- In-Ga-Zn oxide (amorphous, 3:1:2 metal atomic ratio), O atom (neighbours Ga at 1.82 Å (which has 4 O), Ga at 1.84 Å (4 O), In at 2.27 Å (6 O)), undefected host, quenched structure no. 4, broadening width 1 eV, energies corrected to reproduce the experimental peak in ZnO: LAK with a full core hole on r2SCAN geometries (remark: such values missed their lab check; a learned potential made the glass) oxygen K-edge XAS onset (0.25 Mb cross-section threshold) 532.48 eV, absorption-weighted mean photon energy ⟨E⟩ at the O K edge from 528 to 548 eV 538.54 eV, O K-edge XANES peak energy (peak 1 of 2) 534.4 eV, absorption peak position E_peak at the O K edge (peak 2 of 2) 542.6 eV
- an isolated pair of neutral Li and Zn atoms, lowest electronic state found, spin-unrestricted: scalar-relativistic r2SCAN ⟨S²⟩ value at R = 0.3 Å 3.75, ⟨S²⟩ value at R = 0.35 Å 3.75, ⟨S²⟩ value at R = 0.4 Å 3.75, ⟨S²⟩ value at R = 0.45 Å 3.75, ⟨S²⟩ value at R = 0.5 Å 3.75, ⟨S²⟩ value at R = 0.6 Å 0.76
- reaction Al(EtCp)Cl* → AlCl* + (EtCp)* on Al/Ni-terminated NiAl(110): harmonic transition-state theory on rev-vdW-DF2 (remark: this method missed its lab check on barriers; the saddle has no imaginary mode on a rigid slab) log10(k1/s⁻¹), forward step, T = 200 °C 7.5, log10(k1/s⁻¹), forward step, T = 300 °C 8.3, log10(k1/s⁻¹), forward step, T = 400 °C 8.9, log10 kb (s⁻¹ per site, unit coverages) at 300 °C 10.9
- O2 adsorbed on Ir(111), with a quarter layer of O in fcc hollows (2×2), coverage 0.98 per nm², intact: RPBE (remark: not checked against measurements) binding energy to the surface (negative if bound) -0.47 eV
- first intermediate in the aqueous cleavage of the Si-O bond of Si(OSi(OH)3)(OH)2-OSi(OH)3 (a cluster model of SiO2) by HF, 3 further explicit waters, etchant at 1 mol/L, associative path; at this point: adduct: B3LYP-D4/C-PCM Si–O(leaving group) distance 1.735 Å, internuclear separation R(Si–F) of the new bond 1.730 Å, bond angle between the newly attached and departing groups 174 °
- polar o-phase (Pca21) HfO₂ (001) film with 6 layers of metal ions and vacuum on both sides, cerium substituted for hafnium in the surface cation layer on the positive polar side, 1 per 52 Å² (1×2) cell, each cell with 2 OH⁻ added on the positive side and 2 H⁺ on the negative, polar axis along c: PBEsol on r2SCAN+rVV10 geometries (remark: not checked against measurements; sensitive to the arrangement of H) doping-induced shift of the vacuum level at the positive polar face relative to that at the negative polar face 0.02 eV
- hydrogenated amorphous silicon carbonitride (SiCN:H) with 39% H (modelled as Si36N22C28H54), reaction Si-H + CH3OH → Si-OCH3 + H2 of one molecule with one Si-H bond, at one 1.5 Å bond picked as typical, with the attacked Si bonded to 1 H, 1 N and 2 C, and the leaving H to 1 Si, in the product: r2SCAN+rVV10 (remark: the glass is a bond-switching model) net charge on the attacked Si by Bader partitioning 2.92 e, QTAIM charge of the molecule's O atom -1.40 e
- reaction of [NbO(OH)₃(H₂O)₂] with NO₃⁻ and H⁺ in water to give [NbO(NO₃)(OH)₂(H₂O)₂] and H₂O, ligand, in any protonation state: nitrate: DLPNO-CCSD(T)/CBS//B3LYP-D4 plus ωB97M-V/SMD solvation with no outer waters and a literature proton hydration energy (remark: not checked against measurements, and ωB97M-V/SMD's mean absolute error on binding constants is 8.1 log units) decadic logarithm of Keq at 25 °C 2.0
- Si (space group Fd-3m), cleavage through a sheet of interstitial Li in the (111) plane, 1.95 Li per nm² or 1 per 4 primitive cells of the plane, neutral cell, cut between atomic planes 2.36 Å apart: DFT (r2SCAN) (remark: on a k-mesh that may miss the band edges) calculated bandgap at a rigid opening displacement of 2.2 Å 0.00 eV
- Mo(110), with half a layer of O in threefold hollows (2×1), surface Mo atom (bonded to O and 10 Mo, and to Cl of the adsorbate; 1.1 Å below the adsorbate-free surface's top heavy atom; one of 2 alike) beside reacted Si(nPr)Cl3 (split into C3H7Cl2Si (on O) and Cl (on Mo)), coverage 0.89 per nm²: r2SCAN+rVV10 (remark: other products may be lower) molybdenum–oxygen bond length 2.07 Å, minimum bond distance r_min(Mo–Mo) 2.61 Å, max. Mo-Mo bond distance 3.23 Å, Mo(surface)-Cl(adsorbate) bond distance 2.64 Å
- amorphous HfO₂ on an amorphous InGa₃Zn₂O₈ substrate, O atom (bonded to 1 Ga at 1.86 Å, 1 Zn at 1.99 Å and 2 In at 2.32 to 2.37 Å; 3.1 Å from the defect's centre; 3.1 Å into the amorphous InGa3Zn2O8 from the interface) at C on O's site with added H (charge +3; 0.7 Å into the amorphous InGa3Zn2O8 from the interface) in a stack: PBEsol ΔSCF on HSE06 geometries (remark: atoms' shifts narrowly missed their lab check; one small model of the interface; includes a wider rearrangement of the stack; atoms move off their sites; a lower structure may be missing) O 1s chemical shift relative to the same atom in the absence of the defect 0.43 eV, initial-state O 1s binding energy shift relative to the same atom in the defect-free structure 0.52 eV, final-state relaxation contribution to the O 1s BE shift vs. the same atom with no defect -0.09 eV
- N substituting for one Si atom in the top layer of the Ni/Si-terminated NiSi(010) surface, b < a < c setting, N relaxes off-site: r2SCAN+rVV10 on rescaled rev-vdW-DF2 geometries (remark: the same calculation in rev-vdW-DF2 missed its lab check on pure metals; a host atom moved far off its site; metastable, as a structure with a displaced host atom lies lower) substitutional impurity formation energy (μ_N set by gaseous NH₃ minus 3/2 H₂, μ_Si by bulk solid Si) 2.10 eV, segregation energy relative to the equivalent site 5.0 Å below the surface (negative if this site is favored) -1.83 eV
- Nb₅N₆ (space group P6₃/mcm, No. 193): r2SCAN+rVV10//rev-vdW-DF2 (remark: not checked against measurements) ΔEf -1.35 eV/atom
- the reaction RuF5* + Si(CH3)3* → RuF4* + SiF(CH3)3* on Ru(0001): rev-vdW-DF2 (remark: further bonds break past the saddle) Ru-F bond length in the transition state (breaking bond) 2.06 Å, length of the forming F-Si bond in the transition state 2.51 Å, magnitude of the TS imaginary frequency with the slab atoms held fixed 102 cm-1, net atomic Bader charges summed over the adsorbate in the transition state -1.33 e, ΔZPE‡ (forward) -0.01 eV
- In-Ga-Zn oxide (amorphous, 4:1:1 metal atomic ratio), O atom (bonded to 2 In and 2 Ga; 3.85 Å from the defect) at an O vacancy (charge +2; the missing O was bonded to 4 In; nearest metals In at 2.3 Å, In at 2.3 Å, In at 2.5 Å, In at 2.6 Å and Ga at 3.7 Å): HSE06 on r2SCAN geometries (remark: such values missed their lab check; a learned potential made the glass; the sign means little, as η is near 1) C_Q(¹⁷O) -2.64 MHz
- CH₄ on the Co/Si-terminated (110) surface of CoSi₂: optB88-vdW//rev-vdW-DF2 (remark: the same calculation in rev-vdW-DF2 missed its lab check on binding energies) ΔG of adsorption at 200 °C and a pressure of 10 Pa, harmonic adsorbate model 0.61 eV, ΔG of adsorption at 300 °C and a pressure of 10 Pa, harmonic adsorbate model 0.76 eV, ΔG of adsorption at 400 °C and a pressure of 10 Pa, harmonic adsorbate model 0.91 eV
- non-crystalline Al₂O₃ with 7.2 surface OH groups per square nanometer, Mo(CO)6 adsorbed on a full inhibitor layer of hexanethiol (bound by HexSH + OH* → C6H13S* + H2O; 4.5 per nm²), less one molecule per cell,, lateral cell area: 1.11 nm²: transition-state theory on HSE06-D3(BJ)//r2SCAN+rVV10 (remark: not checked against measurements; one patch of a glass that a learned potential made; the slab has a lower form; with estimated vibrations) Arrhenius E_des for intact molecular desorption at 250 °C 0.46 eV, base-10 logarithm of the rate constant for desorption of the intact molecule in s⁻¹ at 150 °C 10.9, base-10 logarithm of the rate constant for desorption of the intact molecule in s⁻¹ at 250 °C 12.0, base-10 logarithm of the rate constant for desorption of the intact molecule in s⁻¹ at 350 °C 12.7
- isolated slab with 8 metal-atom layers built from bulk P42/nmc ZrO₂ in the (112) orientation, indices for (a, b, c) = (3.6, 3.6, 5.2) Å, 3 NH₃(ads) per 37 Å² on each side: LDA on r2SCAN+rVV10 geometries (remark: not checked against measurements; it may have no barrier to the lower form; only metastable) surface energy (mean of both faces, relative to the crystal and free NH3 at 0 K) 0.10 J m-2, energy measured from the monoclinic (P21/c) bulk and a reservoir of free NH₃ at 0 K 82.6 meV per cation, adsorption energy per NH₃ relative to the bare film (negative if favorable) -1.309 eV
- In-Ga-Zn oxide (amorphous, 1:1:2 metal atomic ratio), In atom (bonded to 5 O; to 6 O without the defect; 3.80 Å from the defect) at interstitial H (charge -1; as a hydroxyl; nearest metals Ga at 2.5 Å, Zn at 2.8 Å, In at 2.9 Å, Ga at 3.0 Å and Zn at 3.3 Å): HSE06 on r2SCAN geometries (remark: such values missed their lab check, which had only other elements; a learned potential made the glass; metals trap two of the electrons, and in HSE06 such forms are almost never as stable as charge +1; includes a lasting rearrangement of the glass) indium-115 quadrupolar coupling C_Q -261 MHz
- amorphous ternary oxide containing indium and gallium in a mole ratio of 1 to 1, In atom (neighbours O at 2.03, 2.07 and 2.08 Å; nearest metal Ga at 2.93 Å; 1.49 Å from the defect) with the most spin in its sphere at an O vacancy (charge +1; the missing O was bonded to 1 In and 2 Ga; nearest metals In at 1.5 Å, Ga at 1.8 Å, Ga at 3.5 Å, Ga at 3.5 Å and In at 3.5 Å): DFT (r2SCAN) (remark: not checked against measurements; a learned potential made the glass; this method's Ga and In couplings were 30 to 70% too small in two measured radicals; the isotropic part lacks core polarization; this form is never the stable one in HSE06) ¹¹⁵In hyperfine tensor average (Axx + Ayy + Azz)/3 2316 MHz, smallest-magnitude principal value of the ¹¹⁵In hyperfine tensor 2216 MHz, principal ¹¹⁵In hyperfine coupling constant of intermediate magnitude 2223 MHz, largest-magnitude principal value of the ¹¹⁵In hyperfine tensor 2509 MHz
- first transition state in the aqueous cleavage of the Ga-O bond of Ga(OH)2(H2O)-OSn(OH)3 (a cluster model of an oxide of In, Ga, Zn or Sn, such as IGZO or ITO) by oxalic acid, 3 further explicit waters, etchant at 1 mol/L, a path on which the metal first binds the new group; at this point: Ga-O forms: ωB97M-V/SMD//B3LYP-D4 Wiberg bond index of the Ga–O bond to the leaving group 0.54, intrinsic atomic orbital (IAO) charge on the Ga center 1.40 e, IAO-derived partial atomic charge on the O being displaced -0.84 e, Wiberg bond order (WBO) of the forming gallium–oxygen bond 0.06
- [RuF₄(OH)(H₂O)]⁻(aq), six-coordinate octahedral, total spin 1: ωB97M-V/SMD//B3LYP-D4 with no outer waters ε_HOMO -9.517 eV, LUMO energy level (E_LUMO, potentially a diffuse state) -0.932 eV, continuum solvation free energy ΔG_solv -312.2 kJ mol⁻¹, dipole moment in the center-of-mass frame 7.45 D
- 5-layer stack of WSe2 in AbA CaC BcB CaC AcA stacking, stacking order: bottom → top, anions: uppercase: r2SCAN+rVV10 (remark: not checked against measurements) avg. ESP at layer 5 atoms minus avg. ESP at layer 4 atoms (bottom-up numbering) -8.0 mV, charge transfer (CT) in electrons from lower layer 4 to upper layer 5 0.08 ×10¹² cm⁻²
- amorphous ternary oxide containing indium and zinc in a mole ratio of 1 to 3, O atom (neighbours Zn at 1.93 Å (which has 4 O), Zn at 2.03 Å (4 O), Zn at 2.11 Å (4 O), In at 2.15 Å (5 O); 2.37 Å from the defect) at an O vacancy holding one H (charge -1; as H on metal; the missing O was bonded to 1 In and 3 Zn; nearest metals Zn at 1.5 Å, Zn at 2.0 Å, Zn at 2.1 Å, In at 2.1 Å and In at 3.5 Å): r2SCAN ΔSCF (remark: not checked against measurements; a learned potential made the glass; it may ionize in a larger cell; metals trap two of the electrons, and in HSE06 such forms are almost never as stable as charge +1; without the cell's charged background, about 0.2 eV higher per unit of positive charge) O 1s BE shift vs. mean O BE of the defect-free film -0.32 eV